Calculated properties

With HSE03, we obtain for Mg2Si (Fm-3m) a calculated E<sub>g</sub>^dir of 2.414 eV. Experiment gives it a smallest direct gap of 2.17 eV.
Calculations on MgZn3S4 (P-43m) with PBEsol yield a shear modulus (VRH average) of 27.78 GPa, a Hill-averaged Young's modulus of 73.86 GPa, a highest Γ-point phonon frequency of the simulation cell of 363.8 cm^-1, a ΔH<sub>mix</sub> relative to ZnS (F-43m) and MgS (F-43m) of 11.36 meV atom⁻¹, a Poisson's ratio (Voigt–Reuss–Hill average) of 0.329 and a longitudinal wave speed c<sub>L</sub> in a polycrystal of 5.496 km/s.
Calculations on MoVC (#156) (at the lattice parameters of TaVC) with PBEsol yield an elastic constant C<sub>13</sub> of 83.35 GPa, an elastic constant C<sub>33</sub> of 335.0 GPa, an elastic constant C<sub>44</sub> of 93.01 GPa, a direction-averaged Drude plasma frequency of 4.881 eV, an in-plane Drude plasma frequency of 4.660 eV and a c-axis Drude plasma frequency of 5.295 eV.
With r2SCAN, we obtain for B2 MgAg (#221) an electrical resistivity at 300 K of 3.8 micro-ohm cm. As measured, it has a resistivity of 4.873 μΩ cm.
Calculations on zinc-blende ZnS (F-43m) (+2.4% biaxial strain in the (001) plane) with PBEsol yield a density of 4.154 g/cm³, an average nearest-neighbor distance ⟨d<sub>NN</sub>⟩ of 2.332 Å, a d<sub>min</sub>(Zn–first shell) of 2.332 Å and a d<sub>max</sub> from Zn to its first coordination shell of 2.332 Å. As measured, unstrained ZnS (sphalerite, F-43m) has a density of 4.09 g/cm³.
Calculations on SiGe (#164) (+3.6% uniaxial deformation along [0001]) with MACE-MPA-0 (machine-learned potential) yield an average volume per atom of 22.4 Å³ per atom.
With rSCAN, we obtain for 3C-SiC (#216) (+1.6% uniaxial deformation along [110]) (remark: doubtful: differences from other cells or methods may come from unequal k-meshes, smearings or other settings) a conduction-band effective mass of 0.30 m_e. As measured, unstrained SiC (zincblende, F-43m) has an electron mass of 0.31 m_e.
With LDA, we obtain for YRh2 (Fd-3m) a DOS within ~0.2 eV of E<sub>F</sub> of 0.536 states/eV per atom.